First-principles data

Within RPBE on rescaled r2SCAN geometries, an unsupported Ø 0.77 nm nanowire with [111] axial orientation, made of triniobium aluminide (Pm3̄n) (24 atoms/cell, cell formula Al₆Nb₁₈) (remark: this method missed its lab check on elements' work functions) is found to have a work function Φ of 3.42 eV.
Within ωB97X-D3(BJ), the product complex of the gas-phase ligand exchange WH2F4 + SiH4 → WH3F3 + SiH3F (singlet) is found to have a W-F internuclear distance for the bond broken in going from reactants to products of 2.37 Å, a W-F MBO (bond broken on reaction) of 0.14, a Si-H internuclear distance for the bond broken in going from reactants to products of 4.28 Å, a Si-H MBO (bond broken on reaction) of 0.00, a r(W–H) for the bond made in the reaction of 1.70 Å and a MBO of the W–H bond that forms in the reaction of 0.86.
Se on O's site in Pb2ZrTiO6 (R3m) (on the 9b site with 1 Ti + 1 Zr neighbours at a mean 2.05 Å, in the growth that favours it most, with chemical potentials relative to the elements of -0.32 eV for Se and -1.47 eV for O) was studied in r2SCAN with HSE06 band edges (remark: a lower state may be missing; not checked against measurements), where its defect formation energy at the valence band maximum (q = +5) equals -2.88 eV, its defect formation energy at the valence band maximum (q = +4) equals -1.48 eV, its defect formation energy at the valence band maximum (q = +3) equals -0.09 eV, its defect formation energy at the valence band maximum (q = +2) equals 1.05 eV, its defect formation energy at the valence band maximum (q = +1) equals 2.31 eV and its defect formation energy at the valence band maximum (q = 0) equals 3.31 eV.
The reaction Al-O-H* + Hf(NMe2)4 → Al-O-Hf(NMe2)3* + HNMe2 (next cycle's ligand exchange; following O-H* + AlMe3 → O-AlMe2* + CH4 and then O-AlMe2* + H2O → O-AlMe(OH)* + CH4 and then O-AlMe(OH)* + H2O → O-Al(OH)2* + CH4; the grafted Al is bonded to one O and one OH of the surface) on α-cristobalite SiO2(101) with 4.9 single silanols per nm² (1.63 nm² cell) was studied in ωB97M-V//r2SCAN+rVV10 (remark: r2SCAN+rVV10 missed its lab check on barriers; a barrierless path may exist; a higher saddle may lie on the way; a lower path may exist; other bonds change too; the starting surface has a lower form), where its E_a (relative to the adsorbed state) equals 0.71 eV, its ΔE_TS with reactants at infinite separation as reference equals -1.44 eV and its reverse activation energy from the adsorbed products equals 0.92 eV.
Within r2SCAN on r2SCAN+rVV10 geometries, the reaction Ge-Se + HF → Ge-F + H-Se of one molecule with one Ge-Se bond in vitreous GeSe (attack on Ge bonded to 2 Se and 2 Ge at one representative 2.37 Å bond, leaving Se bonded to 2 Ge, 107° bond angle at that Se) (remark: barely checked against measurements; a learned potential made the glass; other bonds change too; probably about 0.2 eV too low, to judge by coupled cluster on molecules) is found to have an energy barrier relative to the most stable pre-reaction complex at the bond of 0.80 eV.
Within PBE0-D3(BJ)/SMD//B3LYP-D4, the tin silicate model compound Si(OH)₃-OSn(OH)₃ undergoing Si–O cleavage by HF in aqueous medium (1 M etchant, 3 more waters treated explicitly, associative channel) (remark: this method missed its lab check; includes the metal's uptake of water; the metal may hold too few waters; forms with a further bridge, which can be much lower, were left out) is found to have a Gibbs energy ΔG of the post-reactive complex relative to the reactants at infinite separation (25 °C) of -34.9 kJ mol⁻¹.
Mn on Ga's site next to Si on Ga's site in wurtzite GaN (P63mc) (charge 0, spin 5/2, about Cs symmetry, nucleus: N with 3 Ga at 1.90 to 1.91 Å and 1 Mn at 2.07 Å, 2.07 Å from the atom with the most spin, mean of 2 alike) was studied in hybrid DFT (HSE06), where its p-orbital spin population in the atom's PAW sphere equals 0.019 electrons.
Within PBEsol at r2SCAN's lattice, the H-W pair (Hᵢ–W_Hf) in ordered Hf₀.₅Zr₀.₅O₂ (Pc) (polar orthorhombic phase, Hf and Zr in alternate (001) planes, charge 0, C1 symmetry, local vibrational mode: the 3rd highest of 3) is found to have a harmonic wavenumber of 1145 cm⁻¹.